Simulation summary

r2SCAN with HSE06's shift gives amorphous Zn–Ge–Sn–Al–O (23.2 at.% Zn, 11.6 at.% Ge, 4.6 at.% Sn, 2.1 at.% Al and 58.6 at.% O) (remark: a learned potential made the glass) a refractive index (633 nm) of 1.913.